Calculated properties

Formula	Space group	Case	Method	Net spin moment of the cell [μB]	Largest spin moment on one atom [μB]
NbHf₂TiO₈	Cmmm	neutral Li interstitial, 24-atom cell	TASK	3	0.893
VNICl₃	-	S substitutional on Cl (site 3 of 3) in a sheet, 8.33% S	r²SCAN	1	0.421